Simulation summary

NiPtSi [No. 131]
functional: MACE-MPA-0 (machine-learned potential)
remark: without LO-TO splitting
top zone-centre optical mode: 372 cm-1

TiZr5C3 [R3], on the lattice of TiTa5C3
functional: r2SCAN
room-temperature resistivity: 60 μΩ-cm

Ta2P3 [No. 187], lattice fixed to that of Mo2P3
functional: PBEsol
minimum optical phonon frequency ω_min at the Γ point (imaginary modes negative): 113.7 cm-1

CdPb4Se2Te3 [No. 160]
functional: r2SCAN
remark: without LO-TO splitting
top zone-centre optical mode: 140 cm-1

KRb2TeH [No. 123], +3% uniaxial strain parallel to [100]
functional: r2SCAN
atomic volume: 35 Å3/atom

VBaN3 [No. 63], external pressure of 16 GPa
functional: N12
calculated energy band gap: 0.0 eV

Si4C3Ge [No. 215], biaxial ε∥ = -3%, (001) plane
functional: r2SCAN
density: 3.776 g cm⁻³
average nearest-neighbour interatomic distance: 1.966 Å
shortest Ge–X distance (X in the first shell): 2.175 Å
d_max from Ge to its first coordination shell: 2.175 Å
strain along the (001) plane normal: 2.030 %

KNbO3 (potassium niobate) [No. 99]
functional: PBEsol
minimum optical phonon frequency ω_min at the Γ point (imaginary modes negative): -116.2 cm-1
relative permittivity εr (electronic contribution, averaged over directions): 5.757
isotropically averaged refractive index n(λ → ∞): 2.399
optical anisotropy Δn (ne − no): -0.226
experiment: KNbO3 (Amm2): electronic permittivity 4.69, refractive index 2.3; KNbO3 (orthorhombic, Amm2): size of the birefringence 0.1323 (single crystal, at 1064 nm)

ordered InGaS2.5Se0.5 [No. 5], -1.5% uniaxial strain parallel to [100]
functional: HSE06
d_max from In to its first coordination shell: 2.795 Å
average lateral strain: 0.547 %

ordered CuAlSe0.5S0.5Te [No. 5], +3% strain along [010], no Poisson relaxation
functional: r2SCAN
average nearest-neighbour interatomic distance: 2.412 Å
shortest Te–X distance (X in the first shell): 2.585 Å
d_max from Te to its first coordination shell: 2.621 Å

N2S3O2 [No. 15], external pressure of 2 GPa
functional: r2SCAN+D3(BJ)
d_max from S to its first coordination shell: 1.632 Å
ΔV/V0: -10.59 %

ZnBa2SeO6 [No. 225], +2.4% biaxial strain in (001), no Poisson relaxation
functional: vdW-DF3-opt1
remark: without LO-TO splitting
top zone-centre optical mode: 558 cm-1

VTiGe [No. 139], -0.5% uniaxial strain parallel to [100]
functional: r2SCAN
minimum optical phonon frequency ω_min at the Γ point (imaginary modes negative): 133.9 cm-1

In3AuCa2 [No. 8]
functional: r2SCAN
electron-phonon coupling strength λ: 0.326
electron mean free path at 300 K: 9.694 nm

CdBe3S3Se [No. 160]
functional: PBEsol
atomic volume: 17 Å3/atom

Ru2CaC2 [No. 70]
functional: r2SCAN
length of lattice vector a: 6.164 Å
lattice parameter b: 8.913 Å
c: 9.785 Å
density: 6.579 g cm⁻³
average nearest-neighbour interatomic distance: 2.166 Å